DFT results

formula & symmetry & system & method & remark & result \\
\hline
ZnAl3 & P4/mmm & (110) surface, 4.0 Å film & DFT-PBEsol & doubtful & DOS within ~0.2 eV of E$_F$ 0.438 states/eV per atom \\
Ni$_4$Au$_2$CuAg$_2$ & C2/m, #12 & - & DFT-PBEsol & - & atomic volume 13.4 Å³ per atom \\
PdNi$_2$S$_4$ & I4$_1$/amd, #141 & neutral vacant sulfur site (VS), 28-atom supercell & DFT-PBEsol & - & DOS within ~0.4 eV of E$_F$ 0.502 states/eV per atom \\
Pt$_4$Cu$_3$Al & C2/m, #12 & - & DFT-PBEsol & doubtful: it relaxed to a cell whose proportions differ from the given one's by over 8%; without LO-TO splitting & highest Γ-point phonon frequency 314 1/cm \\